Calculated properties

| compound | space group | theory | shear modulus G [GPa] | E [GPa] |
|---|---|---|---|---|
| Y5Sb3 | P63/mcm | r²SCAN | 41 | 103 |
| NbVCo | No. 38 | GGA-PBEsol | 85 | 226 |